First-principles data

ErCu2As2 in #164, lattice fixed to that of UCu2As2 / HSE06 hybrid DFT / computed bandgap 0.00 eV
Y$_4$Au$_2$InGa in R$\bar{3}$m / DFT (PBEsol) / volume 23.3 Å^3/atom
Pt$_4$Pd$_5$ in I4/mmm, pressurized to 6 GPa / DFT (PBEsol) / volume 14.5 Å^3/atom
MnGaAl$_3$ in Imma, (001)-plane biaxial strain: -0.75% / DFT (PBEsol) / near-Fermi-level density of states (DOS, window half-width ≈ 0.2 eV) 0.435 states/eV per atom / spin polarisation in the vicinity of the Fermi level -3.33 % / highest spin magnetic moment among all atomic sites 0.612 μ_B / E$_{strained}$ − E$_{unstrained}$ 1.459 meV/atom / mean in-plane stress (negative in compression) -1.991 GPa
Ga$_5$AlP$_2$Sb$_4$ in C2, (001)-plane biaxial strain: -1.6% / r2SCAN meta-GGA / hole effective mass (harmonic mean over directions) 0.155 m_e / E$_{strained}$ − E$_{unstrained}$ 4.713 meV/atom / mean in-plane stress (negative in compression) -1.821 GPa
Ba$_2$SrFe$_3$O$_9$ in P$\bar{3}$m1, strained +0.75% in shear between [11$\bar{2}$0] and [1$\bar{1}$00] / r2SCAN+rVV10 / near-Fermi-level density of states (DOS, window half-width ≈ 0.4 eV) 0.158 states/eV per atom / spin polarisation in the vicinity of the Fermi level 31.16 % / highest spin magnetic moment among all atomic sites 3.405 μ_B
COTe in R3m / QSGW / computed E$_g$^dir 6.539 eV
vacancy-ordered double perovskite K$_2$SnCl$_6$ in Fm$\bar{3}$m / WC (remark: doubtful) / hole effective mass (harmonic mean over directions) 1.283 m_e
Y$_4$GaAlN$_6$ in C2/m / PET-OMat-S (machine-learned potential) / lowest zone-centre optic mode frequency (negative when imaginary) -145.9 cm⁻¹
WZrSe$_3$Te in P$\bar{3}$m1 / rev-vdW-DF2 / volume 24.0 Å^3/atom
La$_4$Ir$_3$Zn in Pmm2 / PET-OMat-S (machine-learned potential) / bulk modulus B$_0$ 74 GPa
orthorhombic Cu$_3$Ge / r2SCAN meta-GGA / computed bandgap 0.00 eV
BaCa$_2$CdSi$_2$O$_8$ in P$\bar{3}$m1 / HSE06+BSE / refractive index at 589 nm including excitonic effects 1.889
TaPt$_6$Pb in Cmmm, ordered P4/mmm structure / r2SCAN+SOC / near-Fermi-level density of states (DOS, window half-width ≈ 0.4 eV) 0.506 states/eV per atom
TaMo2 in P63/mmc / AM05 / near-Fermi-level density of states (DOS, window half-width ≈ 0.4 eV) 0.973 states/eV per atom
Ti$_2$TaSiGe$_5$ in C2 / SCAN+rVV10 / computed bandgap 0.00 eV
Li$_9$Mg$_2$ZnO$_3$ in P$\bar{3}$m1 / r2SCAN meta-GGA / E$_f$ -0.83 eV atom⁻¹
Ca$_2$GeAs$_2$ in Cmc2$_1$ / HSE06 hybrid DFT / volume 24.5 Å^3/atom
Pb$_3$Hg$_5$S$_8$ in P3m1 / r2SCAN meta-GGA / electron effective mass 0.12 m_e
Mg2CdZnS4 in P3m1 / LAK / hole effective mass (harmonic mean over directions) 0.741 m_e
VO$_2$ in I4$_1$/amd / DFT (PBEsol) / E$_f$ -2.33 eV atom⁻¹; vs observed: V2O4 (P21/c): formation enthalpy = -342 kcal/mol (298 K)
LuLiSn2 in P4/nmm, on the lattice of LuZnSn2 / r2SCAN meta-GGA / bulk modulus B$_0$ 58 GPa
Al$_4$N$_3$P in Amm2 / r2SCAN meta-GGA / crystal density 2.978 g/cm³ / average nearest-neighbor distance 1.962 Å / unit-cell parameter a 3.280 Å / cell parameter along the b axis 6.633 Å / c lattice constant 9.271 Å
3C-SiC in F$\bar{4}$3m / HSE06 hybrid DFT / computed E$_g$^dir 5.758 eV; vs observed: smallest direct gap = 6.0 eV (cubic, 300 K)
MgLi2SiS4 in I-42m / DFT (PBEsol) / lowest zone-centre optic mode frequency (negative when imaginary) 110.7 cm⁻¹ / photon energy at which the absorption coefficient reaches 10 μm⁻¹ 4.125 eV / spectral reflectance at 589 nm 15.96 % / index of refraction at 589 nm 2.330 / extinction coefficient k at 589 nm 0.000 / index of refraction at 193 nm 2.383
C$_7$H$_6$BrN$_3$O$_4$S$_2$ in P1 / r2SCAN+D3(BJ)-ATM / computed E$_g$^dir 3.742 eV
Cr$_2$VNb$_2$N$_5$ in P$\bar{1}$, ordered C2/m structure / r2SCAN meta-GGA / volume 9.7 Å^3/atom
Pd$_3$InSn$_2$ in P6/mmm, 30% unlike-species pairs, P6/mmm ordering / BLYP (remark: doubtful: it includes the strain energy of another functional's geometry) / relative energy taking the P6/mmm atomic ordering with 60% unlike-species pairs as zero 26.83 meV/atom
GeSn$_8$C$_3$ in P3m1 / MS2 (remark: doubtful: it includes the strain energy of another functional's geometry) / E$_f$ 0.58 eV atom⁻¹
La$_2$Rh$_4$CoBi$_3$ in P$\bar{4}$m2 / r2SCAN meta-GGA / volume 22.0 Å^3/atom
Cd2GeO4 in Pbam / r2SCAN meta-GGA / electron effective mass 0.18 m_e; vs observed: Cd2GeO4 (amorphous): electron mass = 0.33 m_e
PtAuAg$_2$ in R$\bar{3}$m, uniaxially strained by +1.2% along [0001] / r2SCAN meta-GGA / average transverse strain -0.343 %